Calculated properties

| crystal | system | theory | remark | s-orbital spin population in the atom's PAW sphere [electrons] | p-orbital spin population in the atom's PAW sphere [electrons] | d-projected spin population within the atomic PAW sphere [electrons] |
|---|---|---|---|---|---|---|
| InGaZnO₄ in a low-density amorphous state at 5.53 g/cm³ | In atom (neighbours O at 2.05, 2.09, 2.10, 2.16 and 2.20 Å; nearest metal Ga at 3.00 Å; 4.78 Å from the defect) at an O vacancy holding one H (charge 0; as H on metal; the missing O was bonded to 3 In and 1 Zn; nearest metals In at 1.8 Å, Zn at 2.2 Å, In at 2.5 Å, In at 2.7 Å and In at 2.8 Å) | HSE06 on r²SCAN geometries | a learned potential made the glass; it may ionize in a larger cell; this form is never the stable one in HSE06 | 0.002 | 0.000 | 0.000 |